[r2SCAN] rearranged form of amorphous Al2O3 with F, recoil ejection of AlF from the surface, kick along the outward normal to the group AlF as a whole with ligands that it shared with its neighbours, which has 4 Al-O, 1 Al-F and 1 F-Al bonds to the surface and whose Al lies 2.99 Å below the highest atom, 1.11 nm² cell at 0 K (remark: not checked against measurements; a learned potential made the glass): frozen-atom removal energy (to take neutral AlF far away with every atom frozen) = 13.43 eV
[LAK on r2SCAN geometries] amorphous indium gallium zinc oxide with an atomic ratio of In:Ga:Zn = 1:4:1, O atom (bonded to 3 Ga at 1.83 to 1.94 Å), defect-free, melt-quenched sample 6 (remark: such values missed their lab check; a learned potential made the glass): quadrupole coupling C_Q of ¹⁷O = 5.31 MHz
[r2SCAN] cubic BN, C(B)-Hᵢ complex, charge 0, C3v symmetry, local vibrational mode: the 2nd highest of 2, a bend or wag of H across its bonds to C and N, 2-fold degenerate: share of the mode's kinetic energy (on the defect's H) = 0.91, share of the mode's kinetic energy (on the defect's C) = 0.02
[r2SCAN+rVV10] rearranged, initially bare monoclinic ZrO₂(001) surface at an adsorbed HCl coverage of 5.6 nm⁻², surface unit cell of 1.07 nm² (remark: a rebuilt layer, which a real surface needn't reach): mean Bader charge before the modification (surface O bonded to 1 H of the added atoms) = -1.24 e, mean Bader charge after the modification (surface O bonded to 1 H of the added atoms) = -1.29 e, mean length of the intact back bonds to Zr before the modification (surface O bonded to 1 H of the added atoms) = 1.968 Å, mean length of the intact back bonds to Zr after the modification (surface O bonded to 1 H of the added atoms) = 2.093 Å
[binary-encounter-Bethe (BEB) theory on Hartree-Fock orbitals with an ωB97M-V threshold] gaseous Co(CO)2(NO)(NMe3), name: dicarbonyl(nitrosyl)(trimethylamine)cobalt (remark: not checked against measurements; its ionization threshold is unsure; spin-contaminated): electron-impact ionization rate coefficient (Maxwellian electrons, kT = 2 eV) = 8e-16 m³/s, electron-impact ionization rate coefficient (Maxwellian electrons, kT = 3 eV) = 4.2e-15 m³/s, electron-impact ionization rate coefficient (Maxwellian electrons, kT = 5 eV) = 2.2e-14 m³/s, electron-impact ionization rate coefficient (Maxwellian electrons, kT = 10 eV) = 1.2e-13 m³/s
[PBEsol ΔSCF on r2SCAN geometries] 4H-CSi (P6₃mc), N(C)-S(C) complex, 4H polytype, charge +1, on the C site with 4 Si at 1.88 to 1.90 Å and the C site with 4 Si at 1.89 Å, atom: Si with 2 C at 1.85 to 1.86 Å, 1 N at 1.87 Å, 3 Si at 2.40 to 2.58 Å and 1 S at 2.48 Å, 1.9 Å from the defect (remark: such values missed their lab check; the frozen core may make Si's shifts 10 to 20% too large): core-level Si 2p binding-energy shift (relative to the same site in the perfect crystal) = 0.10 eV, core-level Si 2p binding-energy shift (relative to the mean over Si's sites in the perfect crystal) = 0.08 eV
[LDA] polar orthorhombic (Pca21) HfO2 with Sc on 6.25% of the cation sites and compensating vacancies on 1.56% of the O sites, (001) film at +2% biaxial strain, one quasi-random Hf30Sc2O63 cell, lowest unconstrained path found for polarization reversal in 32 formula units (remark: not checked against measurements; the path passes a structure below both polar states): switching barrier = 20.1 meV per formula unit
[rev-vdW-DF2] clean RuAl(110) surface, ordered monolayer of the phosphonic acid C4H11O3P (R-PO(OH)2 → RPO3H* + ½ H2, R = butyl) (remark: not checked against measurements; r2SCAN+rVV10's magnetism here may be an artefact; a small difference, which magnifies errors): reaction energy per added molecule (on going from 3.19 to 3.99 per nm², negative if favourable) = -2.0 eV
[B3LYP-D4/C-PCM] reaction Si(OSiH₃)₂(OH)-OH + HF + H₃PO₄ (aq, Si-O cleavage, SiO₂ cluster model), associative mechanism, 3 additional explicit waters, preformed etchant complex at 1 mol/L (remark: this method missed its lab check): Gibbs energy rise at 25 °C (between the two points that set ωB97M-V's barrier) = 61.0 kJ/mol
[r2SCAN] amorphous ternary oxide containing gallium and zinc in a mole ratio of 2 to 1, O atom (bonded to 2 Ga and 2 Zn; 2.84 Å from the defect) at interstitial H (charge -1; as a hydroxyl; nearest metals Zn at 2.3 Å, Ga at 2.4 Å, Ga at 2.5 Å, Ga at 2.7 Å and Ga at 2.8 Å) (remark: such values missed their lab check; a learned potential made the glass; metals trap two of the electrons; includes a lasting rearrangement of the glass): quadrupole coupling C_Q of ¹⁷O = 2.43 MHz, field-gradient asymmetry η = 0.26
[r2SCAN molecular dynamics] bare amorphous InGaZnO4, one impact of a neutral 25 eV Ar atom, incident along the normal, on a line that passes 1.57 Å from Ga 1.9 Å below the top and 1.76 Å from O 2.2 Å below the top, slab at 0 K, depths below the host's highest atom, negative above it (remark: one trajectory, not a mean; a learned potential made the glass): distance from the projectile to its nearest atom (at 31.7 fs) = 1.84 Å, distance from the projectile to its nearest atom (at 38.5 fs) = 2.17 Å, distance from the projectile to its nearest atom (at 60.5 fs) = 1.90 Å, distance from the projectile to its nearest atom (at 100.4 fs) = 2.44 Å, distance from the projectile to its nearest atom (at 155.4 fs) = 2.42 Å, distance from the projectile to its nearest atom (at 255.9 fs) = 2.53 Å
[HSE06] tetragonal P42/nmc phase of Hf₀.₅Zr₀.₅O₂ with Sr on 3.12% of the cation sublattice, 1.56% of O sites vacant for charge compensation and a further 3.12% vacant without compensation, cell and ions relaxed to zero stress, single Zr₁₆Hf₁₅SrO₆₁ SQS cell (remark: not checked against measurements; the tetragonal cell is distorted, and is tetragonal only on average): calculated band gap (counting any defect levels) = 2.22 eV
[optB88-vdW//rev-vdW-DF2] the reaction NiCl2* → NiCl* + Cl* on Ni/Si-terminated NiSi(111) precovered with 5.2 I per nm², 1.16 nm² cell (remark: the same calculation in rev-vdW-DF2 missed its lab check on clean surfaces' barriers; the barrier may be too high, as the path starts above the reactants' lowest state; the saddle has no imaginary mode on a rigid slab; the layer rearranges into a higher form than its reference, and a lower one may exist; the saddle is mainly another motion than the bond's breaking): energy of the transition state less that on the clean surface, both relative to the gas = 1.52 eV
[HSE06 + one-dimensional multiphonon theory] hexagonal GaN, Fe(Ga)-V(Ga) complex, M_tot = 2 μ_B at q = 0, M_tot = 3 μ_B at q = -1 (remark: the spin is unsure; may be a broken-symmetry spin state; the carrier changes its orbital on the way; from an extrapolated curve; other routes probably dominate; such values missed their lab check badly, and real capture can be far faster): direct multiphonon capture cross-section at 450 K (hole capture at charge -1) = 1.6e-18 cm², direct multiphonon capture coefficient at 300 K (hole capture at charge -1) = 7.3e-12 cm³/s, activation energy of the capture cross-section near 300 K (hole capture at charge -1) = 0.03 eV
[r2SCAN] O interstitial near the amorphous La₂O₃/amorphous SiO₂ interface, in a-SiO₂, 4.8 Å from interface 2, nearest neighbours 1 O + 1 Si (q = 0) and 2 Si (q = -2) (remark: one site in one model; includes a wider rearrangement of the stack; the defect moves or rebonds away from this site; not converged with the cell's size; its depth differs with its charge; the same calculation in HSE06 missed its lab check): effective correlation energy U (charge -1) = -1.95 eV
[ωB97M-V//r2SCAN+rVV10] CF₂ on the (0001) face of α-quartz SiO₂ with 9.7 F per nm², coverage 0.70 per nm², reacted: CF3 (with F from the surface, on Si) (remark: not checked against measurements; other products may be lower): reactive adsorption energy from the gas (negative if exothermic) = -0.61 eV